Calculated properties

Crystal & Symmetry & System & Theory & Result \\
\hline
Fe & P6/mmm & (11-20) surface, 7.6 Å film & MGGAC & density of states within about 0.2 eV of the Fermi energy 0.912 states/eV per atom; spin polarization around the Fermi energy -74.13 %; max. atomic spin moment m$_{s}$ 2.856 Bohr magnetons \\
Mg4ScSe5 & I4/mmm & (100) surface, 7.7 Å film & SOGGA & density of states within about 0.2 eV of the Fermi energy 0.457 states/eV per atom \\